Computed values

formula  space group  functional  result
rock-salt HfN  -  DFT-r2SCAN  electronic DOS in a window of about ±0.4 eV centered on the Fermi energy 0.292 states/eV per atom
Hf4NbWAl6  C2/m  DFT-HSE06  electronic DOS in a window of about ±0.4 eV centered on the Fermi energy 0.458 states/eV per atom; Hill-averaged shear modulus G_H 69.51 GPa; Hill Young's modulus E_H 177.4 GPa; polycrystalline Poisson's ratio ν (Hill average) 0.276; polycrystalline longitudinal sound velocity 4.993 km s⁻¹; v_t (polycrystal) 2.777 km s⁻¹